1. the transition state of the gas-phase protolysis NiCp2 + HBr → NiCpBr + CpH, triplet path: ωB97X-D3(BJ) incipient H–C bond distance 1.87 Å, Mayer bond order of the forming H-C bond 0.12
2. hydroxylated alpha-phase Al2O3 (0001) with 15.3 × 10¹⁴ bridging OH groups per cm², Al atom (in C4H10AlO3; bonded to 2 C and O, and to 2 O of the surface) of the adsorbed product of the step O-AlEt2* + O3 → O-AlEt(CH2CH2-OOOH)* (earlier: AlEt3 monomer binds at O-H and loses Et as C2H6), surface concentration Γ = 0.73 nm⁻²: HSE06 ΔSCF on r2SCAN+rVV10 geometries (remark: its lab check passed, but had no case like this; its calibration, in a metal, may not carry over; the product may have lower forms) binding energy Eb of the aluminum 2p3/2 level with respect to the vacuum level of the surface without adsorbates (calibrated to one measured line) 77.16 eV
3. zinc-blende ZnSe (space group F-43m), Ge on Zn's site, charge 0, atom: Se with 3 Zn at 2.44 Å and 1 Ge at 2.67 Å, 2.7 Å from the defect: r2SCAN ΔSCF (remark: such values missed their lab check, which had only other elements) change in selenium 3d binding energy from its perfect-crystal value -0.33 eV, initial-state term of ΔEB(Se 3d) (defective minus perfect crystal) -0.12 eV, final-state term of the Se 3d CLS (referenced to the defect-free bulk) -0.21 eV
4. fluorinated (-111) surface of monoclinic HfO2 with 18.3 F atoms per nm², C atom (bonded to 3 H and N; one of 6 alike) of intact adsorbed ZrCp(NMe2)3, surface concentration Γ = 0.76 nm⁻²: PBEsol ΔSCF on r2SCAN+rVV10 geometries (remark: not checked against measurements; the surface is metastable, as it has a lower form; partly dissociated, with a bond stretched by over 18%; a bond of the surface opens) ΔBE(C 1s) relative to C bound to 3 H and N in CpZr(NMe2)3 vapor 1.27 eV
5. 4H-SiC (space group P63mc), Ga on Si's site next to vanadium (V, which isn't a vacancy) on Si's site, in its lowest form at each charge: hybrid DFT (HSE06) (remark: not checked against measurements) (0/1-) charge transition level above the VBM 1.56 eV, dε(0/-1)/dP, referenced to the VBM 14 meV/GPa, pressure coefficient of the energy separation from the (0/-1) level up to the CBM -11 meV/GPa
6. decomposition of surface-bound MoO2Cl2 to surface-bound MoOCl2 and O on Mo(321) with 7.2 coadsorbed CO per nm², slab cell with a surface area of 1.11 nm²: rev-vdW-DF2 (remark: this method missed its lab check on clean surfaces' barriers; the layer rearranges into a higher form than its reference, and a lower one may exist; it may split as it lands) ETS − EIS, with the adsorbed reactant as initial state 0.47 eV
7. thermal ALD of CuAl on Al/Cu-terminated η2-CuAl(001) (axes b < c < a) from Cu(P(CH3)3)(acac), then Al(CH3)2Cl, then H2, doses: 10 Pa for 2 s then 100 Pa for 10 s then 100 Pa for 10 s, with 5 s purges, acac: acetylacetonate: a mean-field microkinetic model on r2SCAN+rVV10//rev-vdW-DF2 (worse than guessing on published processes) (remark: this model missed its lab check; growth from the precursor alone may be false; the model has no sink for the precursor's carbon, so any that stays limits growth; saturation is unsure, as dense layers rebuild the surface; no growth of CuAl, with solid Al2O3 favoured; that may be false, as this functional puts deposition too far uphill) net number of Al atoms deposited per unit area per cycle at 100 °C 0.00 atoms/nm², net number of Cu atoms deposited per unit area per cycle at 100 °C 0.0055 atoms/nm²
8. fluorinated bixbyite Y2O3(111), with 3.1 F per nm², ligand transfer F* + Al(CH3)3 → CH3* + AlF(CH3)2, which hands CH3 to a top Y atom (originally bonded to 3 O and 3 F), 1.94 nm² cell: r2SCAN+rVV10 (remark: the saddle may be that of another motion) transition-state Bader charge of the reacting Y atom 2.20 e, transition-state Bader charge of the reacting F atom -0.91 e, transition-state Bader charge of the reacting Al atom 2.42 e, transition-state Bader charge of the reacting C atom -0.60 e
9. non-crystalline In-Zn oxide of metal composition In:Zn = 2:1, In atom (bonded to 4 O; to 5 O without the defect; 2.06 Å from the defect) at an O vacancy (charge +2; the missing O was bonded to 2 In and 1 Zn; nearest metals In at 2.1 Å, Zn at 2.4 Å, In at 3.0 Å, Zn at 3.0 Å and In at 3.2 Å): DFT (r2SCAN) (remark: not checked against measurements; a learned potential made the glass; includes a lasting rearrangement of the glass; without the cell's charged background, about 0.2 eV higher per unit of positive charge; with the core hole its sign may differ) initial-state In 1s binding energy relative to the average for indium in the defect-free film 0.52 eV, In 1s BE shift (initial state only, same atom, defective minus pristine) 0.46 eV
10. non-crystalline In-Zn oxide of metal composition In:Zn = 1:2, Zn atom (neighbours O at 1.97, 1.98 and 1.99 Å; H at 1.63 Å; nearest metal Zn at 2.85 Å; 1.63 Å from the defect) at an O vacancy holding one H (charge -1; as H on metal; the missing O was bonded to 5 Zn; nearest metals Zn at 1.8 Å, Zn at 1.9 Å, Zn at 2.1 Å, Zn at 2.2 Å and Zn at 2.3 Å): DFT (r2SCAN) (remark: such values missed their lab check; a learned potential made the glass; it may ionize in a larger cell; metals trap two of the electrons, and in HSE06 such forms are almost never as stable as charge +1; the sign means little, as η is near 1) zinc-67 quadrupolar coupling C_Q 15.2 MHz, electric-field-gradient (EFG) asymmetry η 0.91
11. α-cristobalite SiO2(101) with 4.9 single silanols per nm², band of the Si-O stretch of OH bonded to Si (one mode per cell) at the reacting site after the step O-MoCl4* + H2S → O-MoCl3(SH)* + HCl (earlier: MoCl5 binds at O-H and loses Cl as HCl), 1.6 nm² cell: rev-vdW-DF2 (remark: not checked against measurements; the product may have lower forms) absolute IR intensity A per cell (E-field perpendicular to the surface) 8.1 km/mol
12. amorphous multicomponent oxide with In, Ga and Zn cations in a mole ratio of 2:1:3, O atom (bonded to 1 In and 4 Zn; 2.81 Å from the defect) at interstitial H (charge -1; as a hydroxyl; nearest metals Zn at 2.3 Å, Zn at 2.4 Å, Zn at 2.5 Å, Zn at 2.6 Å and In at 2.8 Å): HSE06 on r2SCAN geometries (remark: such values missed their lab check; a learned potential made the glass; metals trap two of the electrons, and in HSE06 such forms are almost never as stable as charge +1; includes a lasting rearrangement of the glass) ¹⁷O quadrupolar coupling constant C_Q 3.20 MHz